{"compound": "a 4-layer stack of WSi2N4 in AbBcBbA CaAbAaC AbBcBbA BcCaCcB stacking", "system": "sites lettered from the bottom, anions in capitals", "method": "r2SCAN+rVV10", "van der Waals gap between the facing atomic planes of layers 1 and 2 from the bottom [Å]": 2.997, "van der Waals gap between the facing atomic planes of layers 2 and 3 from the bottom [Å]": 2.993, "van der Waals gap between the facing atomic planes of layers 3 and 4 from the bottom [Å]": 2.997}